Computed values

[GGA-PBE] Hf3ZrO8 (I-42m), neutral Zr-on-Hf antisite (site 1 of 2), 24-atom cell: average outward breathing displacement of the defect's nearest neighbours = 0.002 angstrom, maximum host-atom displacement = 0.020 angstrom